First-principles data

Formula & Functional & Remark & Result \\
\hline
film of Sb(0001) on rhombohedral trifluoride-type AlF$_3$(11−20) & r2SCAN+rVV10 & this method failed a lab check: a work of adhesion's change between two substrates & ideal work of separation (W$_{sep}$) 0.210 J m⁻²; effective work of adhesion min(W$_{sep}$, 2γ_metal) 0.214 J m⁻²; wetting angle θ 107 ° \\
Mg(0001) on a La$_2$O$_2$Te(101) substrate, coincidence cell 4 & r2SCAN+rVV10 & this method failed a lab check: work of separation & separation work 0.670 J m⁻² \\
InSe(0001) (P-6m2) on a rhombohedral Al$_2$O$_3$(0001) substrate & r2SCAN+rVV10 & - & separation work 0.371 J m⁻²; shortest film–substrate distance 2.79 Å; dipole potential step across the interface -0.294 eV \\
TiPtSn(110) on a trigonal Si$_3$N$_4$(10-10) substrate & r2SCAN+rVV10 & - & separation work 2.58 J m⁻²; shortest film–substrate distance 1.90 Å; dipole potential step across the interface -1.95 eV \\